First-principles data

At the mBEEF level, the (110) surface of HfZr2Zn3 (P4/mmm) (11.6 Å film) shows a density of states within about 0.2 eV of the Fermi level of 0.787 states/eV per atom.
At the r2SCAN level, Sr$_3$Al$_2$Sn$_4$ (C2/m, no. 12) shows a lattice constant a of 13.21 Å, a lattice constant b of 4.520 Å, a lattice constant c of 9.515 Å, a density of 4.915 g/cm³, a mean distance to the nearest neighbour of 2.961 Å and a β of the conventional cell of 109.7 °.
According to HSE06, neutral gallium on the phosphorus site in In$_2$Ga$_2$PAs$_3$ (P3m1, no. 156) (32-atom cell) has a theoretical widest gap near the Fermi level of 0.206 eV and a theoretical gap between filled and empty levels of 0.000 eV.
At the r2SCAN level, In$_3$Al$_6$BC$_2$ (C2/m, no. 12) shows a volume of 16.8 Å³/atom.
According to PBEsol, a film, in (11$\bar{2}$0) orientation, of Hf$_2$ZnN (about 10 Å thick (on the ordered crystal's own axes), with Mg for the outermost Zn) has a work function of 3.49 eV.
At the HISS level, a (11$\bar{2}$0) slab of CaSb (R3m, no. 160) (7.2 Å film) (remark: doubtful: it includes the strain energy of another functional's geometry) shows a surface energy of 0.77 J/m2.
At the r2SCAN level, a (10$\bar{1}$0) slab of ScZr$_3$Ru$_4$ (R$\bar{3}$m, no. 166) (3.9 Å film) shows a work function of 3.47 eV.
According to PBEsol, a (10$\bar{1}$0) slab of MgCdZnS$_3$ (P6$_3$mc, no. 186) (3.4 Å film) has a theoretical smallest direct gap of 1.436 eV.
At the HSE06 level, CdHgZn$_2$Sn$_4$Sb$_8$ (C2, no. 5) (remark: doubtful: it includes the strain energy of another functional's geometry) shows a formation energy of -0.05 eV/atom.
According to PBEsol, a (311) slab of Ir (6.9 Å film) has a work function of 5.34 eV. Experimentally, Ir (fcc, Fm-3m) has a work function of 5.27 eV (298 K).
At the r2SCAN level, the (100) surface of LaAgOSe (P4/nmm) (8.2 Å film) shows an electron affinity of 2.43 eV.
According to vdW-DF-C09, neutral oxygen at an interstitial site in Pd$_3$AuP$_8$ (R$\bar{3}$, no. 148) (24-atom cell, from the pure elements) (remark: doubtful: it includes the strain energy of another functional's geometry) has a formation energy of -0.27 eV.
At the r²SCAN+D3(BJ)-ATM level, Ta$_4$W$_5$ (I4/mmm, no. 139) shows a density of states within about 0.4 eV of the Fermi level of 0.652 states/eV per atom.
At the PBEsol level, a film, in (110) orientation, of BaInTaO$_5$ (about 11 Å thick (on the ordered crystal's own axes), with Ra for the outermost Ba) shows an electron affinity of 2.60 eV.
At the LDA level, Pd$_2$Ge$_2$SeS (P2$_1$, no. 4) (remark: doubtful: it includes the strain energy of another functional's geometry) shows an energy of mixing from PdGeS and PdGeSe in the Pca21 structure of 12.20 meV/atom.
At the HSE06 level, a (1 0 0)-oriented RbLi2F3 surface (I4/mmm) (7.7 Å thick film) shows an ionization potential of 8.28 eV.